Simulation summary

Crystal	Symmetry	System	Theory	Remark	Result
4H-SiC	-	Be at the Si position neighboring S at the C position, 4H polytype, charge 0, on the C site with 4 Si at 1.89 Å and the Si site with 4 C at 1.89 to 1.90 Å, atom: Be with 3 C at 1.83 to 1.84 Å and 1 S at 2.12 Å, part of the defect	r2SCAN	-	Bader charge of Be (ground state) 1.63 e
Me-amd ligand loss from AlH2(Me-amd)* to give AlH2* and Me-amd* on RuAl(110) with Al/Ru termination	-	Me-amd: N,N'-dimethylacetamidinate	RPBE//rev-vdW-DF2	only an estimate, as no saddle converged; further bonds break past the saddle	activation barrier from the adsorbed reactant 2.82 eV; energy of the transition state relative to the gas-phase reactant -0.24 eV
interstitial Ir in amorphous ZrO2	-	q = +1, midgap Fermi level, mean over the most stable site in each supercell	HSE06 on r2SCAN geometries	not checked against measurements; a learned potential made the glass	solution energy (against a free Ir atom) -4.31 eV
the intermediate in the aqueous cleavage of the Ga-N bond of Ga(OH)F(H2O)-NHGa(OH)2(H2O) (a cluster model of GaN) by H2O2 (keeping its O-O bond)	-	3 further explicit waters, etchant at 1 mol/L, a path on which the metal first binds the new group; at this point: with the bond whole and a new group other than water on the metal	B3LYP-D4/C-PCM	-	Ga-N distance (bond to the leaving group) 1.955 Å
clean Si0.5Ge0.5(100)-p(2×2) with buckled dimers	-	C atom (in CO; bonded to O, and to Si of the surface) of reacted Mo(CO)6 (split into C5MoO5 (on Ge and Si) and CO (on Si)), surface concentration Γ = 0.82 nm⁻²	HSE06 ΔSCF on r2SCAN+rVV10 geometries	not checked against measurements; one random arrangement of the alloy; other products may be lower; less sure, as electrons probably drifted into a level that the hole pulls down	core-level C 1s binding-energy shift (relative to C bonded to O and Mo in gaseous hexacarbonylmolybdenum) -1.69 eV
formation of SiI2* and iPr-amd* from SiI2N(C(CH3)(NCH(CH3)2))(CH(CH3)2)* on the CoSi2(110) surface terminated by Co and Si atoms	-	iPr-amd: N,N'-diisopropylacetamidinate	harmonic transition-state theory on RPBE//rev-vdW-DF2	further bonds break past the saddle	log10 of the forward rate constant in s⁻¹ (200 °C) 2.3; log10 of the forward rate constant in s⁻¹ (300 °C) 4.1; log10 of the forward rate constant in s⁻¹ (400 °C) 5.3
amorphous multicomponent oxide with In, Ga and Zn cations in a mole ratio of 2:1:3	-	Zn atom (bonded to 4 O; 3.64 Å from the defect) at interstitial H (charge -1; as a hydroxyl; nearest metals Zn at 2.4 Å, Ga at 2.4 Å, In at 2.6 Å, In at 2.8 Å and Zn at 3.0 Å)	LAK on r2SCAN geometries	such values missed their lab check; a learned potential made the glass; metals trap two of the electrons, and in HSE06 such forms are almost never as stable as charge +1; the sign means little, as η is near 1	quadrupole coupling C_Q of ⁶⁷Zn -20.1 MHz
TiN(111), with a full layer of O in the places of the next N	-	one impact of a neutral 25 eV Ar atom, impinging normally, impact parameters 0.46 Å (O, 0.9 Å above the top) and 1.34 Å (Ti, at the top), slab 0 K, depth below the host's uppermost atom, negative if above	r2SCAN molecular dynamics	one trajectory, not a mean	gain in potential energy (at 210.9 fs) 8.50 eV; gain in potential energy (at 253 fs) 9.02 eV
hydroxylated α-cristobalite SiO2(101) (single silanols, 4.9 OH/nm²)	-	band of the bend of OH bonded to Si (mixed with the Si-O stretch of OH bonded to Si; motion of the slab's own bonds; the lower in wavenumber of 2 such; 4 modes per cell) at the reacting site after the step O-H* + MoOCl4 → O-MoOCl3* + HCl, cell covering 1.6 square nanometres	r2SCAN+rVV10	the product may have lower forms	share of the named motion in the band 62 %
amorphous multicomponent oxide with In, Ga and Zn cations in a mole ratio of 4:1:1	-	pristine, quenched model 5	HSE06 ΔSCF on r2SCAN geometries	such values missed their lab check; a learned potential made the glass	change in the mean binding-energy difference O 1s less In 3d (relative to crystalline In2O3) -0.05 eV; change in the mean binding-energy difference O 1s less Ga 2p (relative to crystalline β-Ga2O3) -0.35 eV; change in the mean binding-energy difference O 1s less Zn 2p (relative to crystalline ZnO) -0.46 eV
amorphous In-Ga-Zn oxide (In:Ga:Zn = 3:1:1)	-	O atom (bonded to 1 In, 1 Ga and 2 Zn; 3.28 Å from the defect) at an O vacancy (charge 0; the missing O was bonded to 2 In and 2 Zn; nearest metals In at 1.6 Å, In at 1.8 Å, Zn at 2.3 Å, Zn at 2.5 Å and Zn at 3.2 Å)	r2SCAN	such values missed their lab check; a learned potential made the glass; includes a lasting rearrangement of the glass	quadrupole coupling C_Q of ¹⁷O -2.08 MHz; field-gradient asymmetry η 0.39
gas-phase reaction Ir(Me-amd)(CO)2 + HI → IrI(CO)2 + HMe-amd	-	HMe-amd: N,N'-dimethylacetamidine, Me-amd: N,N'-dimethylacetamidinate	collision-limit rate theory on r2SCAN-D4//ωB97X-D3(BJ)	the same calculation in ωB97M-V missed its lab check on rates; no saddle was found, and the real rate may be far lower; the pair may be trapped as a complex; a second search found a slower path, over a saddle	log10 of an upper bound on the rate constant in cm³ molecule⁻¹ s⁻¹ (100 °C, high-pressure limit) -13.2; log10 of an upper bound on the rate constant in cm³ molecule⁻¹ s⁻¹ (200 °C, high-pressure limit) -11.7; log10 of an upper bound on the rate constant in cm³ molecule⁻¹ s⁻¹ (300 °C, high-pressure limit) -10.8; log10 of an upper bound on the rate constant in cm³ molecule⁻¹ s⁻¹ (400 °C, high-pressure limit) -10.2
alpha-quartz GeO2	P3_121	interstitial Br atom, lowest-energy state along the hop path	HSE06	not checked against measurements	relaxation volume (charge +1, Fermi level at the valence band top) 24.3 Å³; relaxation volume (charge +1, Fermi level at the conduction band bottom) 33.3 Å³
Ti5Si3	P6_3/mcm	Ar bound to the Ti vacancy, most stable of the nonequivalent Ti vacancy sites, Ar with 5 Ti and 3 Si neighbors	PBEsol on rescaled r2SCAN geometries	not checked against measurements; includes the vacancy's move to another kind of site	binding energy of interstitial Ar to the vacancy (positive if they attract, without zero-point energy) 0.80 eV; binding energy of interstitial Ar to the vacancy (positive if they attract, with zero-point energy from r2SCAN) 0.81 eV
baddeleyite (ZrO2)	-	Au at the Zr position, q = -3	r2SCAN	such values missed their lab check, which had only other elements	initial-state Zr 3d binding-energy shift from the perfect crystal (one atom 3.0 Å from the defect's centre) -0.53 eV; initial-state Zr 3d binding-energy shift from the perfect crystal (one atom 3.5 Å from the defect's centre) -0.56 eV; initial-state Zr 3d binding-energy shift from the perfect crystal (one atom 3.6 Å from the defect's centre) -0.40 eV; initial-state Zr 3d binding-energy shift from the perfect crystal (one atom 3.7 Å from the defect's centre, the lower in value of 2 sorts there) -0.79 eV; initial-state Zr 3d binding-energy shift from the perfect crystal (one atom 3.7 Å from the defect's centre, the higher in value of 2 sorts there) -0.62 eV; initial-state Zr 3d binding-energy shift from the perfect crystal (one atom 3.8 Å from the defect's centre) -0.58 eV
adsorbate-free Au(111) surface	-	ordered monolayer of the phosphonic acid C10H6F17O3P (R-PO(OH)2 → RPO3* + H2, R = 1H,1H,2H,2H-perfluorodecyl), 3.43 molecules per square nanometre, with 1 in the computational cell	optB88-vdW on rev-vdW-DF2 geometries	this kind of calculation missed its lab check; such changes were mostly too negative; noisy by about 0.05 eV; without the herringbone reconstruction	change in work function on coating 1.95 eV